First-principles data

Compound; Symmetry; Case; Method; Remark; Result
LaFrS2; P63/mmc; -; r2SCAN+rVV10; -; formation energy -2.11 eV per atom
LiCaVO4; Imma; -; r²SCAN; -; formation energy -2.81 eV per atom
Bi2GeTe4; R-3m; -; GGA-PBEsol; -; net magnetic moment 0.00 μB per atom
ZnNi4Y; P-6m2; -; r²SCAN; -; bulk modulus 151 GPa
Cu5Li2S5; R3m; -; r²SCAN; -; volume 15.9 Å³ per atom
lithium nickelate; I41/amd; -; a study of an altermagnet's splitting in HSE06 (with r2SCAN+U+rVV10's k-mesh correction); from a coarse k-mesh; mean altermagnetic splitting in HSE06 0.022 eV
GaTlCs2H4; Amm2; -; r²SCAN; -; theoretical band gap 0.74 eV
PdNi; P4/nmm; -; r²SCAN; -; volume 12.8 Å³ per atom
Ta2NS2; R-3m; -; r2SCAN+rVV10; the magnetic order is undecided; "largest atomic moment 0.17 μB; magnetisation 0.14 T; size of the spin polarisation at Fermi level 24 %; lead of parallel spins over the best other order 1.5 meV per magnetic atom"
platinum tetraiodide; Fdd2; -; r2SCAN+rVV10; the magnetic order is undecided; "largest atomic moment 0.10 μB; magnetisation 0.03 T; size of the spin polarisation at Fermi level 28 %; lead of parallel spins over the best other order 1.9 meV per magnetic atom"
AgAlS2; P3m1; -; r2SCAN+rVV10; -; bulk modulus 88 GPa
GdPtSi; P-6m2; -; r²SCAN; -; formation energy -1.19 eV per atom
AlPt2Tm; R-3m; -; GGA-PBE; 4f moments left out; net magnetic moment 0.00 μB per atom
inverse spinel FeMn2O4; Imma; -; r2SCAN+U; -; formation energy -1.92 eV per atom
Ir3Lu5; P63/mcm; -; GGA-PBE; -; "density 13.68 g/cm³; cohesive energy 6.16 eV/atom; states at Fermi level 0.50 per eV per atom"
Fe2TeF4; I4/mmm; transition: Néel; r2SCAN+U fit to orders, mean field; -; mean-field Néel temperature by the fit to orders 935 K